Computed values

m-Hf$_{0.5}$Zr$_{0.5}$O$_{2}$ (100) slab in vacuum (P21/c, 6 cation layers), Hf and Zr in alternate planes, 2×1 cell, bare; r2SCAN+rVV10 (remark: not checked against measurements; the k-mesh can miss a band edge); electron affinity E$_{vac}$ − E$_{C}$ (bulk E$_{C}$, avg. of both faces): 3.56 eV
GaInO$_{4}$Zn (P2/m), gallium monovacancy paired with the hydrogen interstitial (V$_{Ga}$–H$_{i}$), Ga and Zn ordered in rows, charge -2, atom: Zn with 5 O at 1.96 to 2.09 Å, 3.0 Å from the defect; r2SCAN; ground-state partial charge on zinc from Bader analysis: 1.34 e; Δq$_{Bader}$(Zn) relative to the pristine bulk: 0.01 e
gas-phase dissociative ionization e⁻ + Ir(EtCp)(CO) → Ir(EtCp)⁺ + CO + 2 e⁻; r2SCAN-D4//ωB97X-D3(BJ) (remark: not checked against measurements; a ground state's spin is unsure); thermochemical onset at 0 K: 9.69 eV
reaction GeH(NH$_{2}$)$_{3}$(g) + e⁻ → Ge(NH$_{2}$)$_{3}$⁻(g) + H(g); B2GP-PLYP-D3(BJ)//ωB97X-D3(BJ) (remark: not checked against measurements); thermochemical onset at 0 K: 1.91 eV
the gas-phase dissociative electron attachment e⁻ + GeFBr3 → GeFBr2⁻ + Br; r2SCAN-D4//ωB97X-D3(BJ) (remark: not checked against measurements); thermochemical onset at 0 K: -0.59 eV
CTa (Fm-3m), Li solute, rich limits set by the pure elements or spontaneous vacancies, ignoring other compounds; PBEsol on r2SCAN geometries (remark: not checked against measurements); Q$_{int}$ (equilibrium, Ta-rich, from the most stable site): 5.49 eV; Q$_{int}$ (equilibrium, C-rich, from the most stable site): 5.92 eV
H–Y pair (neutral atoms, isolated), lowest electronic state found, head-on collision, by centre-of-mass energy; scalar-relativistic PBE0 (remark: not checked against measurements); minimum approach distance at an energy of 1000 eV: 0.1792 Å; minimum approach distance at an energy of 3000 eV: 0.0947 Å
4H-CSi, nitrogen interstitial paired with the oxygen interstitial (N$_{i}$–O$_{i}$), 4H polytype, charge +2, spin 1/2, about Cs symmetry, nucleus: C with 1 N at 1.43 Å, 1 O at 1.43 Å and 2 Si at 1.90 Å, 1.43 Å from the atom with the most spin; r2SCAN on HSE06 geometries (remark: in a test radical the isotropic part was over 25% off the all-electron value); ¹³C isotropic hyperfine parameter a$_{iso}$: -6.64 MHz; dipolar part of the ¹³C hyperfine interaction, (A∥ − A$_{iso}$)/2: 12.5 MHz
beta′-NbRu, r2SCAN structure; HSE06 + Boltzmann transport with a constant mean free path (remark: not checked against measurements; the lattice has imaginary phonons at 295 K in one or more functionals); relative resistivity change in a transverse magnetic field (orbital effect, averaged over three axes, B times mean free path of 100 T nm): 0.36 %; relative resistivity change in a transverse magnetic field (orbital effect, averaged over three axes, B times mean free path of 1000 T nm): 18 %; ordinary (orbital) longitudinal magnetoresistance averaged over three axes at a field–mean-free-path product of 100 T nm: 0.19 %; ordinary (orbital) longitudinal magnetoresistance averaged over three axes at a field–mean-free-path product of 1000 T nm: 7.2 %
Ag (Fm-3m), tantalum at a substitutional site (Ta$_{Ag}$); r2SCAN (remark: the same calculation in PBEsol missed its lab check); V$_{rel}$: 0.3 Å^3; rate of change of formation energy with (111) in-plane biaxial tensile strain: -2 meV/%; formation energy change per unit tensile strain under [100] uniaxial stress: 0 meV/%
a-Al$_{2}$O$_{3}$ (7.2 OH/nm²), reaction O-H* + Mo(PhEt)2 → O-Mo(PhEt)(PhEt·H)* (Mo(PhEt)2 = bis(ethylbenzene)molybdenum) at a full inhibitor layer of acetic acid (bound by AcOH + OH* → C2H3O2* + H2O; 5.4 per nm²), less one molecule per cell,, 1.11 nm² cell; r2SCAN+rVV10 (remark: a surface atom is drawn up, over an unknown barrier; an unconfirmed saddle; one patch of a glass that a learned potential made; the reference layer relaxed to a lower form; the slab has a lower form); q$_{B}$(reacting O, TS) from Bader charge analysis: -1.39 e; q$_{B}$(reacting H, TS) from Bader charge analysis: 0.37 e; q$_{B}$(reacting Mo, TS) from Bader charge analysis: 1.37 e; q$_{B}$(reacting C, TS) from Bader charge analysis: -0.12 e
H$_{2}$S/NiSi(010) adsorption system, bare substrate, Pnma axes with b < a and b < c, coverage 0.89 per nm², intact; r2SCAN+rVV10 (remark: the thin slab distorts; the surface is metastable, as it has a lower form; at best metastable, as a reacted form is lower in r2SCAN+rVV10; a bond of the surface opens); adsorption-induced deformation energy of the surface: 0.47 eV; deformation energy of the adsorbate: 0.01 eV; interaction energy of the strained adsorbate and surface in the distortion/interaction analysis: -1.60 eV; change in nonlocal dispersion energy on adsorption: -0.18 eV; zero-point energy change upon adsorption (ΔZPE): 0.10 eV; highest adsorbate harmonic frequency: 2541 cm-1